Simulation summary

compound, space group, system, theory, remark, result
gaseous ZrCl3(OiPr), -, -, PBE0-D3(BJ), -, "Zr-Cl bond distance, center to ligand 2.345 Å; Zr-O bond distance, center to ligand 1.859 Å; intrinsic atomic orbital partial charge on the central zirconium 1.36 e; central-atom Zr charge from Bader charge analysis 2.45 e"
wurtzite gallium nitride, -, "boron-vacancy pair (B(Ga)–v(Ga)), M_tot = 2 μ_B at q = -1, M_tot = 1 μ_B at q = -2", r2SCAN, "such barriers missed their lab check, and real ones can be far lower", "classical electron trapping barrier from configuration-coordinate potential energy curves, defect charge -1 before capture 0.37 eV; Marcus activation energy for electron capture by the defect in charge state -1 0.27 eV; non-radiative hole-capture barrier by Marcus theory, starting from charge state -2 0.67 eV"
nitrogen interstitial in the subsurface region of C54-TiSi2(111) (Si-terminated), -, "axes a < b < c, 1.5 N atoms/nm², most stable site 2.15 to 4.3 Å deep", RPBE on rescaled rev-vdW-DF2 geometries, the same calculation in rev-vdW-DF2 missed its lab check on pure metals; the clean surface is partly reconstructed, "E_abs = E(host + N) − E(host) − [E(NH3, gas) − 3/2 E(H2, gas)] 1.67 eV; energy relative to the N adatom 1.64 eV"
otherwise Br-covered Si(001)-2×1, -, "reaction SiH2Cl2(g) → SiH2Cl* + Cl* (dissociative adsorption) at the two atoms of one dimer (bare Si and bare Si), 2.36 nm² cell", r²SCAN+rVV10, this method missed its lab check on barriers, activation energy with respect to the adsorbed reactant 0.15 eV; energy of the transition state above the separated reactants -0.50 eV; energy barrier of the reverse step 1.69 eV; overall energy barrier (largest rise from any state to a later one) 0.15 eV
α-quartz silica, -, "carbon-nitrogen pair (C(O)–N(O)), charge +1, atom: C with 1 N at 1.33 Å and 2 Si at 1.94 to 1.96 Å, part of the defect", r²SCAN ΔSCF, "such values missed their lab check; less sure, as charge may have moved towards the hole", C 1s core-level shift with respect to C_Si in the 0 charge state -4.70 eV; final-state relaxation contribution to the C 1s BE shift (reference: C on the Si sublattice at charge 0) -1.35 eV
a Si dangling bond (backed by two N and one O) near the interface of Si2N2O on Si(001), -, "3.5 Å into the amorphous Si2N2O from interface 1, total charge 0, reaction: Si-H + HF → Si-F + H2", HISS + transition-state theory with a kT/h prefactor, one path at one site in one model; the products have a lower arrangement; not checked against measurements, common logarithm of the zero-point-corrected back-reaction rate in s⁻¹ at 125 °C -12.6; common logarithm of the zero-point-corrected back-reaction rate in s⁻¹ at 400 °C -2.0
monoclinic HfO2, P21/c, -, PBEsol (partly with r²SCAN force constants), -, maximum phonon frequency 24.0 THz; speed of sound of the slow TA branch averaged over all directions 2.89 km s⁻¹; orientation-averaged fast shear wave velocity 3.47 km s⁻¹; compressional wave speed averaged over propagation directions 5.99 km s⁻¹
Al vacancy on Al/Mo-terminated A15 Mo3Al(100), -, "ideal bulk truncation, energetically most favorable termination", r²SCAN + transition-state theory with r²SCAN vibrations, this method missed its lab check on pure metals' adatoms; a lower path may exist; may include the magnetism of the slab's underside; uses lower magnetic states in which it wasn't relaxed; this ideal face wouldn't be stable in equilibrium, "decimal logarithm of the defect diffusivity D_def in cm²/s at 300 °C for the slower of two mutually perpendicular directions in the surface plane -31.9; log10 δD (surface mass transport, cm³/s, 100 °C, slower of two perpendicular surface axes, stoichiometric crystal) -87.6; log10 δD (surface mass transport, cm³/s, 300 °C, slower of two perpendicular surface axes, stoichiometric crystal) -59.6; log10 δD (surface mass transport, cm³/s, 400 °C, slower of two perpendicular surface axes, stoichiometric crystal) -51.8"
the reaction CH3NH* → CH3N* + H* on Al/Ni-terminated NiAl(110), -, -, harmonic transition-state theory on r²SCAN+rVV10//rev-vdW-DF2, the same calculation in rev-vdW-DF2 missed its lab check on barriers, "200 °C forward rate constant, log10(k/s⁻¹) 6.6; 300 °C forward rate constant, log10(k/s⁻¹) 7.8; 400 °C forward rate constant, log10(k/s⁻¹) 8.7; log₁₀(k_−1/s⁻¹), reverse step, per site with θ = 1 for each reacting adsorbate, T = 300 °C 3.5"
"trimethyl(pyrrolidino)silane adsorbed on 4H-SiC(0001), with one OH on each top Si atom", -, "adsorbed as the whole molecule, 1.02 per square nanometre", rev-vdW-DF2//r²SCAN+rVV10, not checked against measurements; an idealized termination, "electronic adsorption energy ΔE_ads, exothermic negative -0.59 eV"
Ti on Hf's site in a stack of monoclinic HfO2(001) between Ti3AlC(001) electrodes, -, "3.0 Å from the electrode's outermost atomic layer at interface 1, bonded to 6 O, 7.5×10¹³ cm⁻²", LAK, one site in one model, "number of electrons the electrode gains from the defect, from Bader analysis -0.25; QTAIM atomic charge of Ti 1.99 e"
"lone Ru adatom at an A step (square microfacet) of Ru(0001), with Bi at every third step-edge site", -, -, transition-state theory on r²SCAN+rVV10 with PBEsol's prefactor, "this method missed its lab check on barriers; the adatom is metastable, as it's lower once it enters or rearranges the surface; functionals disagree on its spin; the slab's magnetism may be an artefact; the added element's arrangement is assumed", rate constant k(25 °C) per path for descent of the step by hopping 0.33 s⁻¹; rate constant k(100 °C) per path for descent of the step by hopping 140 s⁻¹; rate constant k(250 °C) per path for descent of the step by hopping 140000 s⁻¹; rate constant k(400 °C) per path for descent of the step by hopping 6.3e+06 s⁻¹